Simulation summary

formula	functional	remark	result
film of AlB2-type YSi2(10-10) on zinc-blende ZnTe(100)	r²SCAN+rVV10	this method failed a lab check: work of separation	ideal work of separation 0.49 J/m2
Fm-3m Al(110) on P4/mbm Nb3Si2(110)	r²SCAN+rVV10	-	ideal work of separation 3.36 J/m2; shortest film–substrate distance 2.48 angstrom; V_CPD -0.42 eV
film of monoclinic Al2Ge2O7(11-1) on tetragonal Cu2ZnGeS4(103)	r²SCAN+rVV10	-	ideal work of separation 0.62 J/m2; shortest film–substrate distance 2.05 angstrom; interface dipole 0.42 eV
stack of two SrHI monolayers	r²SCAN+rVV10	-	W_sep 0.25 J/m2; in-plane interlayer spring constant per unit area (k∥) 24.5 GPa/nm; z_min(upper-layer nuclei) − z_max(lower-layer nuclei) 2.903 angstrom
interface between Re(0001) and Zr-ended CaZrO3(010)	r²SCAN+rVV10	this method failed a lab check: a work of adhesion's change between two substrates	ideal work of separation 1.83 J/m2; work of adhesion (capped at twice the metal surface energy) 1.83 J/m2; contact angle θ 115 deg
film of tetragonal CaO2(001) on orthorhombic TlF(100)	r²SCAN+rVV10	-	ideal work of separation 0.30 J/m2; shortest film–substrate distance 2.91 angstrom; interface dipole -0.16 eV
R-3c Al6Ge5(10-11) on P21/c Mg3P2O8(011)	r²SCAN+rVV10	-	ideal work of separation 0.71 J/m2; shortest film–substrate distance 1.84 angstrom; interface dipole -0.21 eV
film of fluorite CaF2(110) on cubic CsBr(110)	r²SCAN+rVV10	-	ideal work of separation 0.32 J/m2; shortest film–substrate distance 2.99 angstrom; interface dipole 0.16 eV
film of tetragonal MnIr(110) on monoclinic NbSe3(10-1)	r²SCAN+rVV10	-	ideal work of separation 1.66 J/m2; shortest film–substrate distance 2.32 angstrom; V_CPD 0.12 eV
film of cubic CaSe(100) on half-Heusler LiAlSi(100)	r²SCAN+rVV10	-	ideal work of separation 1.25 J/m2; shortest film–substrate distance 2.48 angstrom; interface dipole -1.33 eV
film of tetragonal Nb3Si(100) on tetragonal Nb5Se4(100)	r²SCAN+rVV10	-	ideal work of separation 2.15 J/m2; shortest film–substrate distance 2.51 angstrom; V_CPD 0.28 eV
Cmc21 Si2N2O(100) on F-43m ZnTe(110)	r²SCAN+rVV10	-	ideal work of separation 0.90 J/m2; shortest film–substrate distance 1.84 angstrom; interface dipole 0.75 eV
Pn-3m SiC2N4(100) on Pmn21 Ag3PS4(100)	r²SCAN+rVV10	-	ideal work of separation 1.19 J/m2; shortest film–substrate distance 2.17 angstrom; interface dipole 1.37 eV
interface between Ag(001) and Ta2C(01−11)	r²SCAN+rVV10	-	ideal work of separation 2.56 J/m2; work of adhesion (capped at twice the metal surface energy) 2.56 J/m2; contact angle θ 12 deg; metal–substrate distance 2.16 angstrom
film of β-Ba2TiO4(10-1) on cubic GaSb(110)	r²SCAN+rVV10	-	ideal work of separation 0.88 J/m2; shortest film–substrate distance 1.88 angstrom; interface dipole -2.07 eV
film of hexagonal WC(11-20) on trigonal GaAsO4(01-12)	r²SCAN+rVV10	this method failed a lab check: work of separation	ideal work of separation 1.88 J/m2